HfO4Zr in Pc, Si-La pair (Si_Hf–La_Zr), polar orthorhombic phase, Hf and Zr in alternate (001) planes, charge -1, atom: Zr with 8 O at 2.01 to 2.38 Å, 3.5 Å from the defect by HSE06 ΔSCF on r2SCAN geometries (remark: such values missed their lab check, which had only other elements) -> Zr 3d binding energy shift with respect to the pristine bulk 0.04 eV